First-principles data

crystal; case; theory; remark; result
MoO(OH)I2 adsorbed on Mo(321); -; rev-vdW-DF2; "this method missed its lab check; a bond is so stretched that an adsorbate may be little more than its pieces; some starts fell apart, so it may be short-lived"; ΔE_form (ref. Mo(s), HI(g), H2O(g), H2(g)) -7.67 eV
F_O in low-density a-InGaZnO4 (5.24 g/cm³); on a threefold O site with Ga (1.82, 1.89 Å) and Zn (2.03 Å) neighbors in the defect-free host, Fermi energy at the conduction band edge, with respect to ½F2 and ½O2; HISS; "a learned potential made the glass; not checked against measurements; one site in one model; includes a lasting rearrangement of the glass"; defect formation energy, q = -1 0.24 eV
CH3CH2CH2CH/Ru(10-15); -; r2SCAN+rVV10//rev-vdW-DF2; the same calculation in rev-vdW-DF2 missed its lab check; formation energy with CH4(g) and H2(g) as reference states 2.07 eV
Cl_O in amorphous In-Ga-Zn-O (In:Ga:Zn = 1:3:6); Fermi level at Ec, reference states 1/2 Cl2 and 1/2 O2, first shell of the O site before defect formation: Ga 1.85 Å, Zn 1.96 Å, Zn 2.05 Å, In 2.63 Å; DD-PBE0; "a learned potential made the glass; not checked against measurements; one site in one model"; "defect formation energy, q = +1 2.31 eV; defect formation energy, q = -1 2.83 eV"
AlHCp adsorbed on Al-terminated θ-CuAl2(001); -; r2SCAN+rVV10//rev-vdW-DF2; the same calculation in rev-vdW-DF2 missed its lab check; energy of formation from Al(s), CH4(g) and H2(g) 5.80 eV
CH2C(O)CHCCHC/Rh(111); -; r2SCAN+rVV10//rev-vdW-DF2; "the same calculation in rev-vdW-DF2 missed its lab check; the slab's lower magnetic state isn't used"; formation energy relative to CH4(g), H2O(g) and H2(g) 6.55 eV
CH2CH(CH)O adsorbed on Ir(111); -; optB88-vdW//rev-vdW-DF2; the same calculation in rev-vdW-DF2 missed its lab check; formation energy relative to CH4(g), H2O(g) and H2(g) 3.40 eV
V_Ge near the SiO2/Si0.75Ge0.25(001) interface with Si0.75Ge0.25 coherently strained to Si; 0.5 Å into the Si0.75Ge0.25 from interface 1, at a site bonded to 1 Ge + 3 Si, Fermi level at the VBM of Si0.75Ge0.25, against Ge; DFT-HSE06; "one site in one model; not checked against measurements"; formation energy (q = -1) 2.08 eV
interstitial O in amorphous Ga-Zn-O with an Ga/Zn atomic ratio of 5/1; at a site where it rests at charge 0 as a peroxide ion, with O bonded to Ga at 1.87 Å, and O bonded to Ga at 1.87 Å, Ga at 2.11 Å, Fermi level at the conduction band minimum, against ½O2; DFT-r2SCAN; "a learned potential made the glass; not checked against measurements, and a related check on crystals missed; a single hole may be bound too weakly; one site in one model; includes a lasting rearrangement of the glass"; defect formation energy, q = -1 -0.37 eV
CH3N(CH3)CHC(CH3)(O)O/Cu(111); -; RPBE//rev-vdW-DF2; the same calculation in rev-vdW-DF2 missed its lab check; formation energy relative to CH4(g), NH3(g), H2O(g) and H2(g) 8.49 eV